Crystal & System & Method & Remark & Transition level above valence band of monoclinic HfO2 (+4/+3) [eV] \\
\hline
oxygen vacancy with added NH near the interface of monoclinic HfO2(001) on amorphous SiO2 & 2.0 Å from interface 1 on the amorphous SiO2 side & HISS & one site in one model; includes a wider rearrangement of the stack; the same calculation in HSE06 missed its lab check & 0.98 \\